Calculations on the band of the scissor of AsH2 bonded to Ge (one mode per cell) at the reacting site after the step AsH3(g) → AsH2* + H* (at the two atoms of one dimer (bare Ge and bare Ge)) on otherwise H-covered Si(001)-2×1 (2.4 nm² cell) with GGA-PBEsol (remark: the product may have lower forms) yield a harmonic wavenumber of 934 cm-1.
With r²SCAN+rVV10, we obtain for the band of the bend of OH bonded to two Hf (the 4th highest in wavenumber of 4 such; one mode per cell) at the reacting site after the step O-H* + SiMe3(NMe2) → O-SiMe3* + HNMe2 on hydroxylated monoclinic HfO2(-111), with 2.3 terminal OH and 2.3 bridging OH per nm² (1.3 nm² cell) (remark: such values missed their lab check in r2SCAN+rVV10; the product may have lower forms) a harmonic wavenumber of 732 cm-1 and a harmonic wavenumber with D in place of H of 538 cm-1.
With HSE06 at r²SCAN's lattice, we obtain for C on O's site next to Mg on Zr's site in monoclinic ZrO2 (P21/c) (charge +2, at a 3-fold site of O, C1 symmetry, local vibrational mode: the 3rd highest of 3) (remark: its lab check passed, but had no case like this; may lie within the host's longitudinal optical band) a harmonic wavenumber of 845 cm-1.
With GGA-PBEsol, we obtain for the band of the bend of NH bonded to two Si (the 2nd highest in wavenumber of 3 such; one mode per cell) at the reacting site after the step N-H* + SiMe3Cl → N-SiMe2Cl* + CH4 on β-Si3N4(0001) with 6.0 NH2 and 6.0 NH per nm² (1.5 nm² cell) (remark: such values missed their lab check in r2SCAN+rVV10; the product may have lower forms) a harmonic wavenumber of 1190 cm-1.
Calculations on the band of the Ge-O stretch of OH bonded to Ge (one mode per cell) at the reacting site before the step O-H* + MoO2Cl2 → O-MoO2Cl* + HCl on OH/H-terminated Ge(100)-(2×1) (one of each per dimer, all OH on the same side of the dimer row) (1.3 nm² supercell) with GGA-PBEsol yield a harmonic wavenumber of 629 cm-1.
Calculations on the V_O–C_O pair in corundum (Al₂O₃) (charge 0, C1 symmetry, local vibrational mode: the 2nd highest of 2, mainly a stretch of Al-C) with HSE06 at r²SCAN's lattice (remark: its lab check passed, but had no case like this; may lie within the host's longitudinal optical band) yield a harmonic wavenumber of 892 cm-1.
With ωB97X-D3(BJ), we obtain for gaseous PtI2 (name: platinum diiodide) a harmonic wavenumber (mode 1 of 4 in ascending order) of 27 cm-1, a harmonic wavenumber (mode 2 of 4 in ascending order) of 28 cm-1, a harmonic wavenumber (mode 3 of 4 in ascending order) of 195 cm-1 and a harmonic wavenumber (mode 4 of 4 in ascending order) of 264 cm-1.
With r²SCAN+rVV10, we obtain for the band of the torsion of OH2 bonded to Zn (mixed with the bend of OH bonded to Zn; 4 modes per cell) on hydroxylated (10-10) facet of hexagonal wurtzite ZnO holding 3.0 H₂O molecules per nm² alongside 3.0 terminal and 3.0 bridging OH groups per nm² (1.3 nm² supercell) (remark: such values missed their lab check in r2SCAN+rVV10) a harmonic wavenumber (intensity-weighted mean) of 809 cm-1 and a harmonic wavenumber with D in place of H of 582 cm-1.
Calculations on gaseous InFI⁻ (singlet, anion of: fluoroiodoindium) with ωB97X-D3(BJ) yield a harmonic wavenumber (mode 1 of 3 in ascending order) of 92 cm-1, a harmonic wavenumber (mode 2 of 3 in ascending order) of 143 cm-1 and a harmonic wavenumber (mode 3 of 3 in ascending order) of 440 cm-1.
Calculations on the band of the antisymmetric Hf-Cl stretch of Cl bonded to Hf (the higher in wavenumber of 2 such; one mode per cell) at the reacting site after the step Hf-O-H* + HfCl4 → Hf-O-HfCl3* + HCl (earlier: HfCl4 binds at O-H and loses Cl as HCl, then H2O replaces the grafted group's Cl with OH, releasing HCl (three times)) on OH-terminated α-cristobalite SiO₂(101) with 4.9 single Si-OH groups per nm² (1.6 nm² supercell) with r²SCAN+rVV10 (remark: such values missed their lab check in r2SCAN+rVV10; the product may have lower forms; less sure, as it couples to atoms that were held) yield a harmonic wavenumber of 386 cm-1.
With r²SCAN, we obtain for Ge on Ga's site next to Li on Ga's site in wurtzite GaN (P63mc) (charge -1, Cs symmetry, local vibrational mode: the 3rd highest of 8, in a phonon gap) (remark: its lab check passed, but had no case like this) a harmonic wavenumber of 519 cm-1.
Calculations on Y on Hf's site next to interstitial H in HfZrO4 (Pc) (polar orthorhombic phase, Hf and Zr in alternate (001) planes, charge -2, C1 symmetry, local vibrational mode: the 3rd highest of 3) with PBEsol at r²SCAN's lattice yield a harmonic wavenumber of 1057 cm-1.
Calculations on the band of the Al-O stretch of OH bonded to Al (one mode per cell) on OH/H-terminated AlN(10-10) (one OH on each surface Al, one H on each surface N) (0.9 nm² supercell) with r²SCAN+rVV10 yield a harmonic wavenumber of 807 cm-1 and a harmonic wavenumber with D in place of H of 818 cm-1.
With r²SCAN, we obtain for Al on Si's site next to B on Si's site in 4H-SiC (P63mc) (4H polytype, charge -1, Cs symmetry, local vibrational mode: the highest of 3) (remark: may lie within the host's longitudinal optical band) a harmonic wavenumber of 972 cm-1 and a harmonic wavenumber (¹⁰B in place of ¹¹B at the defect's B) of 992 cm-1.